Simulation summary

Pt2 Sc3 Sn3 in P-62m, (10-10)-oriented surface, slab thickness = 19.3 Å by SOGGA (remark: doubtful: it includes the strain energy of another functional's geometry) -> surface energy 1.62 J/m²
Hf1 N1 Ta1 in P4/nmm, (100)-oriented surface, slab thickness = 8.2 Å by vdW-DF-cx (remark: doubtful: it includes the strain energy of another functional's geometry) -> surface energy 3.00 J/m²
Ge1 Y1 in Pnma, (100)-oriented surface, slab thickness = 11.8 Å by optB86b-vdW (remark: doubtful: it includes the strain energy of another functional's geometry) -> surface energy 1.74 J/m²
CsAg3Se2 in C2/m, (100) surface, 22.8 Å film by PBEsol -> surface energy 0.46 J/m²
MgZrZn2 in P4/mmm, (110) surface, 8.7 Å film by LDA (remark: doubtful: it includes the strain energy of another functional's geometry) -> surface energy 1.61 J/m²
Ru3 Si2 W1 in P4/mmm, (110)-oriented surface, slab thickness = 8.1 Å by LDA (remark: doubtful: it includes the strain energy of another functional's geometry) -> surface energy 2.65 J/m²
Ba2 O2 S2 Si1 in P21/m, (010)-oriented surface, slab thickness = 6.1 Å by r2SCAN -> surface energy 0.47 J/m²
ordered Hg0.5Zn0.5Se in Pna21, (100)-oriented surface, slab thickness = 14.3 Å by PBEsol -> surface energy 0.25 J/m²
As1 Ca1 Cu1 in P-6m2, (11-20)-oriented surface, slab thickness = 8.1 Å by LDA (remark: doubtful: it includes the strain energy of another functional's geometry) -> surface energy 1.16 J/m²
Ca1 F4 Mg1 in C2/c, (010)-oriented surface, slab thickness = 10.8 Å by LDA (remark: doubtful: it includes the strain energy of another functional's geometry) -> surface energy 0.82 J/m²
Cu1 Ge2 P3 in Cc, (010)-oriented surface, slab thickness = 17.0 Å by PBEsol+D3(BJ) (remark: doubtful: it includes the strain energy of another functional's geometry) -> surface energy 1.22 J/m²
In2 N3 Sc1 in P3m1, (11-20)-oriented surface, slab thickness = 7.0 Å by PET-MAD-S 1.6 (machine-learned potential) -> surface energy 1.53 J/m²